Computed values

CHGNet 0.3.0+D3(BJ) (machine-learned potential) gives yttrium digermanate (Y₂Ge₂O₇) (No. 12) (+2% biaxial strain in the (001) plane, other dimensions held) (remark: without LO-TO splitting) a highest zone-center phonon of 846 cm-1.
r2SCAN meta-GGA predicts that SrGeAs₂O₈ (No. 12) (remark: doubtful: two programs disagree under PBEsol) has a mean distance to the nearest neighbour of 1.770 Å.
r2SCAN meta-GGA predicts that SrSn₄SeS₄ (No. 44) (remark: doubtful) has a hole mass (harmonic mean over directions) of 0.118 m_e.
Stillinger-Weber (force field) gives Cd2Hg2SeS3 (C2) a shear modulus (Hill average) of 30.01 GPa, a Young's modulus (Hill average) of 77.41 GPa, a highest zone-centre vibration of the computed cell of 361.4 cm⁻¹, an energy of mixing from CdHgSe2 and CdHgS2 in the I-42d structure of 2.628 meV/atom, a Poisson's ratio (Hill average) of 0.290 and a longitudinal speed of sound in a polycrystal of 3.957 km/s.
DFT-LDA gives Mg₂MnI₆ (No. 12) (on the lattice of Mg2CaI6) a largest spin moment on one atom of 4.729 μB.
MACE-MPA-0 (machine-learned potential) gives Al₄NSb₃ (No. 121) (+4.5% uniaxial strain along [110], other dimensions held) an energy relative to the unstrained cell of 15.08 meV/atom and a uniaxial stress, positive in tension of 4.361 GPa.
DFT (PBEsol) predicts that Li₄SSe (No. 123) has a lowest optical phonon at the zone centre (negative if imaginary) of 153.1 cm⁻¹, a mean electronic relative permittivity of 4.202, a long-wavelength refractive index (mean over directions) of 2.050 and a birefringence (extraordinary less ordinary index) of 0.001.
r2SCAN meta-GGA predicts that LaSeO (I4/mmm) has a lowest optical phonon at the zone centre (negative if imaginary) of 62.44 cm⁻¹, a mean lattice thermal conductivity at 300 K of 8.358 W/(m K), a lattice thermal conductivity across the c axis at 300 K of 10.62 W/(m K), a lattice thermal conductivity along the c axis at 300 K of 3.842 W/(m K) and a mean lattice thermal conductivity at 300 K with a single isotope of each element of 8.530 W/(m K).
PET-OMAD-S (machine-learned potential) predicts that BaLi₂Se₂ (No. 139) has a formation energy of -1.55 eV/atom.
DFT (PBEsol) predicts that KMg₄Bi₃ (No. 123) has an elastic constant C13 of 10.46 GPa, an elastic constant C33 of 35.41 GPa, an elastic constant C44 of 0.61 GPa and a Poisson's ratio (Hill average) of 0.377.
PBEsol+SOC gives Hf8CoRhZn2 (I4/mmm) (remark: doubtful: it includes the strain energy of another functional's geometry) an energy of mixing from Hf4RhZn and Hf4CoZn in the P4/mmm structure of 11.17 meV/atom.
MS0 predicts that Y₂CuGa (No. 225) has a density of states within about 0.2 eV of the Fermi level of 0.625 states/eV per atom and a mean Fermi velocity of 3.263 10⁵ m/s.
r2SCAN meta-GGA predicts that Al3PSb2 (P3m1) (on the lattice of Ga3PSb2) has a lowest optical phonon at the zone centre (negative if imaginary) of 49.67 cm⁻¹.
DFT (PBEsol) predicts that YZrPd₂Sb₂ (No. 164) has a lowest optical phonon at the zone centre (negative if imaginary) of -39.49 cm⁻¹.
HISS gives BaSrCa₂P₂O (No. 107) (-1% uniaxial strain along [001]) a volume of 24.3 Å³/atom.
WC predicts that Cu2CdSnTeS3 (Cm) (remark: doubtful: it includes the strain energy of another functional's geometry) has an energy of mixing from Cu2CdSnTe4 and Cu2CdSnS4 in the I-42m structure of 24.10 meV/atom.
SevenNet-l3i5 (machine-learned potential) predicts that LaCu₂BiO₂S₂ (No. 99) has a lowest optical phonon at the zone centre (negative if imaginary) of 37.95 cm⁻¹.
MS2 predicts that ZrHfGa₆ (No. 123) (remark: doubtful) has a density of states within about 0.2 eV of the Fermi level of 0.469 states/eV per atom.
SOGGA gives Ru₅Ge (No. 10) (+1% uniaxial strain along [010]) a density of states within about 0.2 eV of the Fermi level of 1.050 states/eV per atom, an energy relative to the unstrained cell of 1.044 meV/atom and a uniaxial stress, positive in tension of 2.567 GPa.
DFT (PBEsol) predicts that trigonal lithium metaniobate (+1.2% shear strain between [0001] and [1-100]) has a calculated band gap of 3.46 eV. In the lab, unstrained LiNbO3 (trigonal, R3c) shows a band gap of 4.0 eV.
HSE06 hybrid DFT predicts that Sr2CuO3 (Immm) (+2% biaxial strain in the (010) plane) has a lowest optical phonon at the zone centre (negative if imaginary) of 111.3 cm⁻¹.
HSE06 hybrid DFT gives beta-Si3N4 (P63/m) (at 6 GPa) a calculated band gap of 5.90 eV. When Si3N4 (amorphous) at ambient pressure is measured, the band gap is 5.0 eV (298 K).
r2SCAN meta-GGA gives Cu₃Ni₃Sn₂ (No. 69) (+3% biaxial strain in the (100) plane, other dimensions held) a density of states within about 0.2 eV of the Fermi level of 0.576 states/eV per atom, an energy relative to the unstrained cell of 22.72 meV/atom and a mean in-plane stress, positive in tension of 8.345 GPa.
r²SCAN+rVV10 predicts that Sc₆Ru₂LiAg₃ (No. 107) has a formation energy of -0.38 eV/atom.
r2SCAN meta-GGA predicts that TiNi₅ (No. 65) (-3% uniaxial strain along [001]) has a density of states within about 0.2 eV of the Fermi level of 1.020 states/eV per atom, an energy relative to the unstrained cell of 4.728 meV/atom and a uniaxial stress, positive in tension of -4.484 GPa.
r2SCAN meta-GGA predicts that BaPdCdGa (No. 160) has a lowest optical phonon at the zone centre (negative if imaginary) of 62.30 cm⁻¹.
r²SCAN+SOC predicts that Ru₅Ir (No. 189) has a formation energy of -0.04 eV/atom.
HSEsol predicts that Mg₂MoO₅ (No. 63) has a highest zone-centre vibration of the computed cell of 899.2 cm⁻¹.
r²SCAN0 predicts that Ir₂SbAsSe₂ (No. 4) (-1.5% uniaxial strain along [001]) has a calculated smallest direct gap of 2.941 eV.
r²SCAN+rVV10 predicts that vanadium trifluoride (VF₃) (No. 221) has a density of states within about 0.2 eV of the Fermi level of 0.740 states/eV per atom, a mean Fermi velocity of 1.915 10⁵ m/s, a spin polarisation near the Fermi level of 100 % and a largest spin moment on one atom of 1.655 μB.
BEEF-vdW predicts that antifluorite dilithium oxide (+1.5% uniaxial strain along [001]) has a calculated smallest direct gap of 5.361 eV.
r2SCAN meta-GGA gives MoRu₂Si (No. 123) a volume of 13.4 Å³/atom.